Ti4MoRu3 (P4/mmm, tetragonal)
functional: r2SCAN
remark: metallic, and in good metals electrons carry most of the heat
ratio of bulk to shear moduli (K/G): 2.34
compressional wave velocity: 6.38 km/s
shear-wave speed cs: 3.33 km/s
average sound speed v_avg: 3.72 km/s
Debye temperature θD: 452 K
κph,min: 1.2 W m⁻¹ K⁻¹

Sc2MgInN (P4/mmm, tetragonal)
functional: r2SCAN
computed Eg: 0.00 eV

AgInO(SeO4) (C2/c)
functional: r2SCAN
energy offset between the first and second valence bands: 0.28 eV

Sc3TiNi8 (R3m)
functional: r2SCAN
density of states at the Fermi level: 0.82 per eV per atom